Calculated properties

CaHI (P4/nmm), sheet, 2 layers by r2SCAN+D3(BJ) → electron affinity χ 2.6 eV
CdI2-type cobalt dibromide, 2D slab, 1 layer by r²SCAN → electron affinity χ 5.1 eV